crystal	space group	system	theory	remark	result
SrZnCl4	C2/c, monoclinic	In_{Zn} center, substitution level 1/4	GGA-PBEsol	-	length of lattice vector a 9.296 Å; b 14.23 Å; c lattice constant 6.568 Å; average bond length at the dopant site (4 nearest neighbors) 2.591 Å; change in average atomic volume 3.640 %
AuBi	-	(001) film, ≈12 Å thick, Au → Cu substitution at the outermost Au sites	GGA-PBEsol	-	vacuum work function 4.2 eV
Na2H4InO4Cl	P4/nmm	-	mBEEF	-	V/N 13 Å³ per atom
V3AlC2	P63/mmc, hexagonal	B_{C} center, substitution level 1/16	r2SCAN meta-GGA	-	substitutional energy 0.5 eV
La6CSb2	-	(111) film, film thickness ~12 Å, plane indexed on the ordered lattice, Y replacing the outermost La atoms	HSE06 hybrid DFT	-	near-Fermi-level density of states (DOS, window half-width ≈ 0.2 eV) 0.737 states/eV per atom
Rb2AgAuH6	I4/mmm	(100) surface, 11.7 Å film	HSE06 hybrid DFT	-	slab thickness between the outermost nuclei 11.42 Å; shortest interatomic distance 1.627 Å
Ba3Ag2Sn2	-	(001) film, film thickness ~8 Å, plane indexed on the ordered lattice, In replacing the outermost Sn atoms	rev-vdW-DF2	-	near-Fermi-level density of states (DOS, window half-width ≈ 0.2 eV) 1.160 states/eV per atom
IrNi8	I4/mmm, tetragonal	-	r2SCAN meta-GGA	-	near-Fermi-level density of states (DOS, window half-width ≈ 0.4 eV) 1.121 states/eV per atom; spin polarisation in the vicinity of the Fermi level -67.41 %; maximum atom-resolved spin moment 0.924 μB
Mg2NiCu3	R-3m, rhombohedral	Al_{Mg} center, substitution level 1/8	BLYP	-	near-Fermi-level density of states (DOS, window half-width ≈ 0.4 eV) 0.372 states/eV per atom
HfSnPtS6	-	Sb_{Pt} center in a sheet, substitution level 1/4	WC	doubtful	total magnetic moment per cell 0.500 μB; maximum atom-resolved spin moment 0.065 μB
Mg3S2Se(100) slab	Immm, orthorhombic	thickness t = 5.6 Å	HSE12s	-	electron affinity (EA) 3.8 eV
TiAuAl	I4mm, tetragonal	Pb_{Al} center, substitution level 1/9	PET-OMAD-S (machine-learned potential)	-	substitutional energy 1.8 eV
Cs2YbBr4	I4/mmm	-	HSE06 hybrid DFT	-	hole effective mass mh* harmonically averaged over directions 2.391 m₀
ZrMn6AlSn5	P-6m2, hexagonal	In_{Sn} center (site 3 of 4), substitution level 1/15	r2SCAN meta-GGA	doubtful	total magnetic moment per cell 41.42 μB
RuAl6	Cmcm, orthorhombic	Sb_{Al} center (site 3 of 3), substitution level 1/24	GGA-PBEsol	-	near-Fermi-level density of states (DOS, window half-width ≈ 0.4 eV) 0.320 states/eV per atom
Mg3Hf3Zr	P63/m	-	GGA-PBEsol	-	elastic stiffness constant C33 151.4 GPa; elastic stiffness constant C44 35.76 GPa; Voigt-Reuss-Hill Poisson ratio ν_VRH 0.282; longitudinal acoustic velocity (polycrystalline average) 4.071 km/s; transverse wave speed cT in a polycrystalline solid 2.242 km/s; elastic-constant Debye temperature TD 267.3 K